First-principles data

aqueous [Ni(NH2OH)(OH)(H2O)4]⁺ ion, octahedral, triplet, ligand bound by 1 amine N, protonated at O on N; ligand, in any protonation state: hydroxylamine by B3LYP-D4/C-PCM with no outer waters → d(Ni–N_amine) 2.102 Å, Ni–OH bond length 2.012 Å, Ni–OH₂ distance 2.129 Å